Simulation summary

formula, space group, case, functional, calculated minimum direct band gap [eV]
Al5C3N, P63/mmc, +1% uniaxial strain along [0001], PBE+D3, 2.115
NaC, I4₁/acd, -, HSE06@PBE, 4.722
Li₂SbNbO₆, R3, -, PBEsol0, 5.313
Hf₂ZrS₆, R3̄, -, PBE0@PBE, 3.113